DFT results

We ran DD-RSH-CAM on N at the As position (NAs) in ZB GaAs and found that its nearest-neighbor N-Ga distance (charge state 0) is 2.09 Å and its off-centre displacement of the N atom at charge 0 is 0.00 Å.

When N on Sb's site in zinc-blende GaSb (F-43m) is calculated with HSE06, the nearest-neighbor N-Ga distance (charge state 0) is 2.12 Å, the off-centre displacement of the N atom at charge 0 is 0.01 Å, the nearest-neighbor N-Ga distance (charge state -1) is 2.08 Å and the off-centre displacement of the N atom at charge -1 is 0.02 Å.